Calculated properties

When Os at the Ti position in tetragonal strontium titanium oxide (I4/mcm) (charge -1, spin 1/2, about C4h symmetry, nucleus: Os with 6 O at 1.99 to 2.02 Å, part of the defect and with the most spin) is calculated with DD-PBE0 on HSE06 geometries (remark: transition-metal guests' couplings missed their lab check; much of the isotropic part may be the PAW potential's error; the PAW potential made test molecules' isotropic parts too large; some of the distortion may be the host's own; the orbital term is left out, and may be large; the isotropic part lacks core polarization), the isotropic ¹⁸⁹Os hyperfine coupling a is -363 MHz.